Calculated properties

r2SCAN+rVV10 gives the (100) surface of Sr2AlSbO6 (Fm-3m) (remark: from the mean of two faces 1.9 eV apart; about 0.3 eV more on a face of like energy) an electron affinity χ from a semilocal functional of 1.97 eV and a semilocal ionization energy of 5.15 eV.
r2SCAN+rVV10 gives Ag(NO₃)₂(010) surface (C2/c) (remark: about 0.3 eV more on a face of like energy; a learned potential puts a cut that couldn't be used 0.08 J/m² lower) an electron affinity χ from a semilocal functional of 6.83 eV and a semilocal ionization energy of 7.11 eV.
r2SCAN+rVV10 predicts that ScAlCO(011̄2) surface (R3̄m) (remark: about 1.2 eV less on a face of like energy) has an electron affinity χ from a semilocal functional of 2.76 eV and a semilocal ionization energy of 3.37 eV.
r2SCAN gives Ba₃CrO₆(110) surface (Cmc2₁) an electron affinity χ from a semilocal functional of 2.80 eV and a semilocal ionization energy of 3.74 eV.
r2SCAN+rVV10 gives Ga₂Ge₂O₇(100) surface (P2₁/c) an electron affinity χ from a semilocal functional of 5.67 eV and a semilocal ionization energy of 8.96 eV.
r2SCAN+rVV10 gives Tl₂CdSnTe₄(110) surface (I4̄2m) (remark: about 1.0 eV more on a face of like energy) an electron affinity χ from a semilocal functional of 3.78 eV and a semilocal ionization energy of 4.02 eV.
r2SCAN+rVV10 predicts that CsCrV₂O₇(100) surface (P2/c) has an electron affinity χ from a semilocal functional of 1.98 eV and a semilocal ionization energy of 3.31 eV.
r2SCAN+rVV10 predicts that CuZn₂GaTe₄(110) surface (I4̄2m) has an electron affinity χ from a semilocal functional of 3.69 eV and a semilocal ionization energy of 4.98 eV.